Simulation summary

According to PET-OMat-S (machine-learned potential), a neutral Al interstitial in zinc-blende AlP (F-43m) (32-atom cell, P-rich) has an E_form of 4.59 eV.

At the GGA-PBEsol level, the Se_{I} defect in BaScO₂I (C2/c) (1 out of 6) shows a unit-cell parameter a of 6.011 Å, a lattice parameter b of 13.77 Å, a lattice parameter c of 5.622 Å, a ⟨dNN⟩ (dopant site, 21-fold coordination) of 3.942 Å and a change in cell volume per atom of -0.825 %.

At the GGA-PBEsol level, RuSi₂ (Fm-3m) shows a DOS within ~0.4 eV of EF of 0.622 states/eV per atom.

According to GGA-PBE, the Al_{Sn} defect (site 1 of 2) in a sheet of Sn₃Se₂S₄ (1 out of 12) has a work function Φ of 6.50 eV.

At the GGA-PBE level, cubic Ca₂Si(111) surface (8.3 Å thin film) (remark: doubtful: it includes the strain energy of another functional's geometry) shows a surface energy per unit area of 0.50 J m⁻².

According to DFT-LDA, Sb substituting for Se (next to 3 W) in WMoSe4 (P-6m2) (25% Sb) has a calculated highest occupied to lowest unoccupied eigenvalue gap of 0.000 eV.

At the GGA-PBE level, the neutral Nbᵢ defect in m-LaNbO₄ (24-atom supercell) shows a total spin magnetic moment of the cell of 1 Bohr magnetons and a maximum spin magnetic moment on a single atom of 0.346 Bohr magnetons.

At the GGA-PBE level, alpha-cristobalite-like CO₂(100) surface (6.1 Å thin film) shows an electron affinity (EA) of 4.48 eV.